Calculated properties

crystal	symmetry	system	functional	remark	result
WMoSTe3	P3m1	Sb substituting for S (next to 3 Mo), 1 in 6	vdW-DF3-opt2	-	substitution energy 1.75 eV
rhombohedral In4MnMgS8	R3m, no. 160	-	PBEsol	not the ground state	density of states within about 0.4 eV of the Fermi level 0.120 states/eV per atom; spin polarisation near the Fermi level 72.22 %; largest spin moment on one atom 4.234 μB
trigonal Al2AgAu2La(10-10) surface	P-3m1, no. 164	11.5 Å thick	r²SCAN	-	density of states within about 0.2 eV of the Fermi level 0.561 states/eV per atom
Zn3Pt	-	(100) slab, around 8 angstroms thick, outermost platinum swapped out for cobalt	HISS	doubtful	density of states within about 0.2 eV of the Fermi level 0.182 states/eV per atom; spin polarisation near the Fermi level 3.65 %; largest spin moment on one atom 1.978 μB
Cu3TaNbO8	P1	-	PBEsol	not the ground state	bulk modulus 114 GPa
hexagonal ZnNiPr	P-62m, no. 189	Pd_Ni (next to 6 Pr and 3 Zn), 16.7% Pd-doped	LDA (VWN)	-	density of states within about 0.4 eV of the Fermi level 2.976 states/eV per atom; spin polarisation near the Fermi level 74.19 %; net spin moment of the cell 12.55 μB; largest spin moment on one atom 1.943 μB
tetragonal CuPd12Sb3	P4/mmm, no. 123	V_Pd[0] (site 1 of 5), 32-site supercell, all Δμ = 0 relative to the elemental phases	PET-MAD-S 1.6 (machine-learned potential)	-	formation energy 1.51 eV
orthorhombic Bi3NaO4Br2(110) surface	Amm2, no. 38	7.8 Å thick	HSE06	-	computed band gap 3.33 eV
orthorhombic PdBaCl4	Pbcn, no. 60	Ga_Pd, on 1 of 4 sublattice sites	r²SCAN+D3(BJ)-ATM	-	net spin moment of the cell 1 μB; largest spin moment on one atom 0.702 μB
TaSn3S4Se4	Pm	-	rVV10	-	volume 25.4 Å³/atom
TaNb2Mo13	P4/mmm	-	r²SCAN	-	volume 16.0 Å³/atom
monoclinic Hg3Te2Se	Pm, no. 6	-	MS-B86bl	doubtful: it includes the strain energy of another functional's geometry	formation energy -0.19 eV/atom
monoclinic Nb2PdS6	C2/m, no. 12	Cl_S (site 1 of 3), 16.7% Cl-doped	r²SCAN+D3(BJ)	-	density of states within about 0.4 eV of the Fermi level 0.324 states/eV per atom
monoclinic VTiCl6	C2/m, no. 12	Zr_V, on 1 of 4 sublattice sites	HSE06+D3(BJ)	doubtful: it includes the strain energy of another functional's geometry	substitution energy -2.08 eV
monoclinic In2Ag6Au3(100) surface	C2/m, no. 12	8.7 Å thick	HSE12s	-	computed band gap 0.00 eV
La2NiTiO6	P21/c	(010) surface, 8.3 Å film	HSE06	-	surface energy 1.14 J/m2
rhombohedral SnGe3S2Se2	R3m, no. 160	-	PBEsol	without LO-TO splitting	highest zone-center phonon frequency 247 cm-1
Y2CuAl3	P3m1	-	r²SCAN+D3(BJ)-ATM	-	volume 20.4 Å³/atom
tetragonal barium peroxide	I4/mmm, no. 139	B_O, on 1 of 16 sublattice sites	HSE06	doubtful: it includes the strain energy of another functional's geometry	substitution energy 2.93 eV
hexagonal titanium diboride	-	-	PBEsol+DMFT	-	largest lasting moment of a d shell in the paramagnet 0.000 μB; largest instantaneous moment of a d shell 1.556 μB
tetragonal W2Ti	I4/mmm, no. 139	-	r²SCAN+SOC	-	formation energy -0.02 eV/atom
monoclinic AlGa4P3As2	Cm, no. 8	Al_As[0] (next to 2 Al and 2 Ga), 30-site supercell, all Δμ = 0 relative to the elemental phases	SevenNet-l3i5 (machine-learned potential)	-	formation energy 2.38 eV
tetragonal VTaSi2As2	P4mm, no. 99	-	SevenNet-0 (machine-learned potential)	-	volume 15.5 Å³/atom
orthorhombic CoFe3Mn(010) surface	Cmmm, no. 65	9.9 Å thick	PBEsol+DMFT	-	largest lasting moment of a d shell in the paramagnet 2.501 μB; largest instantaneous moment of a d shell 2.741 μB